We ran r2SCAN on Cs$_{2}$Li$_{5}$Zn$_{2}$Cl$_{11}$ in No. 146 and found that its energy of formation is -1.9 eV/atom.